Calculated properties

amorphous Ga-Zn oxide (Ga:Zn = 5:1), H atom (neighbours Ga at 1.56 Å (which has 3 O); nearest O at 2.53 and 2.61 Å) at an O vacancy holding one H (charge +1; as H on metal; the missing O was bonded to 2 Ga and 1 Zn; nearest metals Ga at 1.8 Å, Ga at 2.2 Å, Zn at 2.4 Å, Ga at 2.9 Å and Ga at 3.1 Å) by LAK on r²SCAN geometries (remark: such values missed their lab check, which had only other elements; a learned potential made the glass) → quadrupole coupling C_Q of ²H 0.090 MHz, field-gradient asymmetry η 0.04
Al(CH3)2(ads) on (Al,Sc)-terminated Al3Sc(111) with I preadsorbed at 5.2 nm⁻², in-plane cell area 1.16 nm² by r²SCAN+rVV10//rev-vdW-DF2 (remark: the same calculation in rev-vdW-DF2 missed its lab check on clean surfaces; the layer rearranges into a higher form than its reference, and a lower one may exist) → formation energy (against Al(s), CH4(g) and H2(g)) 0.67 eV, change in adsorption energy from the clean surface (positive if weaker) 0.34 eV
amorphous GeO2, reaction Ge-O + NH3 → Ge-NH2 + H-O of one molecule with one Ge-O bond, at one 1.75 Å bond picked for a low transition state, with the attacked Ge bonded to 4 O, and the leaving O to 2 Ge at an angle of 160° to the bond by PBE0-D3(BJ) on r²SCAN+rVV10 geometries (remark: the same calculation in r2SCAN+rVV10 missed its lab check on reaction energies; a learned potential made the glass; the product is barely a minimum) → reaction energy (from the free gas and the empty glass, negative if favourable) -0.26 eV
IrSi (Pnma), free-standing 1.66 nm thick (101) film, 24-atomic-layer slab, Ir-terminated on both sides, unrelaxed spacing of 0.21 Å to the subsurface Si layer by PBEsol on rescaled r²SCAN geometries (remark: functionals differ widely on its moments) → density of states at the Fermi level 0.419 states/(eV atom)
clean Ge(001)-2×1, reaction Si4H10(g) → Si2H5* + Si2H5* (dissociative adsorption; the two halves go to facing atoms of two dimer rows) at whichever two nearby dimer atoms give the lowest path (bare Ge and bare Ge), 2.56 nm² cell by transition-state theory on r²SCAN+rVV10 (remark: this method missed its lab check on barriers; a lower path may exist) → log10 of the rate constant of crossing the barrier in s⁻¹ (from the adsorbed state, 300 °C) 5.1, log10 of the rate constant of crossing the barrier in s⁻¹ (from the adsorbed state, 400 °C) 6.3, log10 of the rate constant of crossing the barrier in s⁻¹ (from the adsorbed state, 500 °C) 7.1
amorphous SiO2 between Ru(0001) electrodes with 1.1 more O per nm², O atom (bonded to 1 Si at 1.57 Å and 1 La at 2.19 Å with an angle of 148°; bonded to the added La; 3.7 Å into the amorphous SiO2 from the electrode's outer plane) at La on Si's site (2.8 Å into the amorphous SiO2 from the electrode's outer plane) in a stack by DFT (r2SCAN) (remark: one small model of the interface) → Bader charge of O (ground state) -1.54 e, gain of electrons on the atom with a core hole (in the bands within about 1 eV of the Fermi level) 0.00
In-Ga-Zn oxide (amorphous, 4:1:1 metal atomic ratio), Zn atom (bonded to 4 O; 3.00 Å from the defect) at an O vacancy (charge +2; the missing O was bonded to 2 In and 1 Ga; nearest metals In at 2.3 Å, Ga at 2.6 Å, In at 2.8 Å, Zn at 3.0 Å and In at 3.8 Å) by HSE06 on r²SCAN geometries (remark: such values missed their lab check; a learned potential made the glass) → quadrupole coupling C_Q of ⁶⁷Zn -29.0 MHz
C_i close to the Si(001)–Si4O5N2 boundary, 0.7 Å into the Si from interface 2, bonded to 1 H + 3 Si at charge +2, bonded to 3 Si at charge -2, Fermi level at the VBM of Si, against graphite by DFT (r2SCAN) (remark: one site in one model; includes a wider rearrangement of the stack; its rebonding leaves an atom further out short of a bond; not checked against measurements) → formation energy (charge -1) 3.01 eV
cubic Y2O3 (Ia-3), defect pair of a vacant oxygen site and a nitrogen-on-oxygen substitution, charge 0, spin 1/2, about C1 symmetry, nucleus: N with 4 Y at 2.20 to 2.28 Å, part of the defect, 4.51 Å from the atom with the most spin by hybrid DFT (HSE06) → isotropic ¹⁴N hyperfine coupling a 3.54 MHz, axial ¹⁴N hyperfine coupling b (A∥ = a + 2b) 1.18 MHz, quadrupole coupling eQVzz/h of ¹⁴N -0.61 MHz, field-gradient asymmetry η 0.52, net spin on the atom (in its Voronoi cell) 0.031 electrons, net s spin on the atom (in its PAW sphere) 0.001 electrons
(NH2 + H)/AlN(10-10) at a coverage of one NH2 on each surface Al and one H on each surface N, reaction N-AlMeCl* + H → N-AlCl* + CH4 (ligand's removal by a hydrogen atom; following N-H* + AlMe2Cl → N-AlMeCl* + CH4; the grafted Al is bonded to one N and one NH2 of the surface), in-plane supercell area of 0.93 nm² by transition-state theory on r²SCAN+rVV10 (remark: not checked against measurements) → log10 of the rate of crossing the barrier in s⁻¹ (from the gas at 1 Torr, per free site, 100 °C) -4.3, log10 of the rate of crossing the barrier in s⁻¹ (from the gas at 1 Torr, per free site, 200 °C) -2.2, log10 of the rate of crossing the barrier in s⁻¹ (from the gas at 1 Torr, per free site, 300 °C) -0.9, log10 of the rate of crossing the barrier in s⁻¹ (from the gas at 1 Torr, per free site, 400 °C) 0.1
P-for-Cu substitution in amorphous Cu50Zr50, site-averaged by DFT (r2SCAN) (remark: not checked against measurements; a learned potential made the glass; only 1 site gave a value; sites were chosen for an easy hop of the host's atom) → binding energy to a neighbouring Cu vacancy (positive if they attract) -0.07 eV, barrier to hop into a neighbouring Cu vacancy 0.46 eV
thermal ALD of Ni2Al3 on Al-terminated Ni2Al3(10-11) using Ni(CH2CHCH2)2, AlCl3 and H2 in sequence, doses: 10 Pa for 2 s then 100 Pa for 10 s then 100 Pa for 10 s, with 5 s purges by a mean-field microkinetic model on RPBE//rev-vdW-DF2 (worse than guessing on published processes) (remark: this model missed its lab check; growth from the precursor alone may be false; the precursor already loosens a ligand as it lands; the model has no sink for the precursor's carbon, so any that stays limits growth; saturation is unsure, as dense layers rebuild the surface; no growth of Ni2Al3, with solid C favoured; that may be false, as this functional puts deposition too far uphill; not yet steady) → net Al growth per cycle (400 °C) 0.00 atoms/nm², net Ni growth per cycle (400 °C) 0.048 atoms/nm²
layered hexagonal AlN, held flat, with Hf substituted on 6.25% of cation sites and 2.08% of cation sites left vacant for charge compensation, Al44Hf3N48 SQS supercell, one configuration, coherent with wurtzite (0001) at 0% biaxial strain by HSE06 on r²SCAN+rVV10 geometries (remark: not checked against measurements) → energy relative to the wurtzite film 351.1 meV per formula unit
bare Ni(111), surface Ni atom (bonded to 9 Ni, and to N of the adsorbate; 0.1 Å above the adsorbate-free surface's top heavy atom) beside the adsorbed product of the step NH3 → NH2* + H* (NH3 dissociates at a bond to H), coverage 1.20 per nm² by r²SCAN+rVV10 (remark: the product may have lower forms) → shortest bond length Ni-Ni 2.44 Å, longest bond length Ni-Ni 2.52 Å, bond length Ni-N (to the adsorbate) 1.90 Å
reaction AlH3(N(CH3)3)* → AlH3* + N(CH3)3* on Ir(111) precovered with 2.5 Me-amd per nm², 1.61 nm² cell, Me-amd: N,N'-dimethylacetamidinate by r²SCAN+rVV10//rev-vdW-DF2 (remark: the same calculation in rev-vdW-DF2 missed its lab check on clean surfaces' barriers; the barrier may be too high, as the path starts above the reactants' lowest state) → energy of the transition state relative to the gas-phase reactant -2.56 eV
gas-phase formation of Ta(CH3O)2I3 and HI from Ta(CH3O)I4 and CH3OH by protonolysis by ωB97X-D3(BJ) → reaction entropy at 298 K and 1 bar -24.5 J/(mol K), zero-point contribution to the reaction enthalpy -10.9 kJ/mol
Si46N32C26H28 model of a-SiCN:H at 21 at% H, reaction Si-N + H2 → Si-H + H-N of one molecule with one Si-N bond, one representative bond, length 1.74 Å, reacting Si center with 2 N and 2 C neighbors, departing N with 3 Si at 90° and 129° relative to the bond by PBE0-D3(BJ) on r²SCAN+rVV10 geometries (remark: not checked against measurements; the glass is a bond-switching model; this glass's gap and easiest reactions may be those of defects) → energy of the molecule beside the bond before it reacts (relative to the free gas and the empty glass) 1.36 eV
am-InGaZnO4 with a surface OH concentration of 6.9 per nm², N atom (bonded to 2 C and Ga, and to Ga of the surface) of intact adsorbed Ga(NMe2)3, adsorbate coverage of 0.86 per nm² by r²SCAN ΔSCF on r²SCAN+rVV10 geometries (remark: its lab check passed, but had no case like this; one small patch, and a learned potential made the glass; the surface is metastable, as it has a lower form; a bond of the surface opens) → core-level N 1s binding energy (from the vacuum level of the adsorbate-free surface, calibrated to one measured line) 404.10 eV
Nb (Im-3m) by PBEsol + Boltzmann transport → phonon-limited resistivity at 295 K 15.8 μΩ cm, phonon-limited resistivity at 373 K 20.2 μΩ cm
amorphous In-Ga oxide (In:Ga = 1:2), In atom (bonded to 5 O and 1 H; to 6 O without the defect; 2.09 Å from the defect) at interstitial H (charge -1; as H on metal; nearest metals Ga at 1.8 Å, In at 2.1 Å, In at 2.4 Å, In at 3.3 Å and Ga at 3.5 Å) by DFT (r2SCAN) (remark: such values missed their lab check, which had only other elements; a learned potential made the glass; usually not the lowest form at this charge; includes a lasting rearrangement of the glass) → quadrupole coupling C_Q of ¹¹⁵In -231 MHz, field-gradient asymmetry η 0.59
ferroelectric LiNbO3, bismuth-on-niobium substitution by DD-RSH-CAM → lowest stable charge -2 e
the gas-phase dissociative ionization e⁻ + Zr(OMe)4(NCMe) → Zr(OMe)3(NCMe)⁺ + OCH3 + 2 e⁻, NCMe: acetonitrile by ωB97M-V//ωB97X-D3(BJ) (remark: not checked against measurements) → thermochemical threshold energy at 0 K 8.74 eV
wurtzite CdS (P63mc) with Br on 2.78% of the S sites (5.5×10²⁰ cm⁻³), periodic array of neutral dopants, at the undoped r2SCAN+rVV10 lattice, no spin-orbit coupling by LAK on r²SCAN geometries (remark: not checked against measurements) → Fermi level above the conduction band edge (undoped host with as many electrons in jellium) 0.887 eV
h-BN, defect pair of an oxygen-on-nitrogen substitution and an oxygen-on-nitrogen substitution, at the measured lattice, charge 0, C1 symmetry, atom: the defect's O with the shorter distance to its nearest B, with 2 B as neighbours by DFT (r2SCAN) → single-atom (Einstein) wavenumber (stiffest axis, with all other atoms held) 889 cm-1, single-atom (Einstein) wavenumber (middle axis, with all other atoms held) 644 cm-1, single-atom (Einstein) wavenumber (softest axis, with all other atoms held) 420 cm-1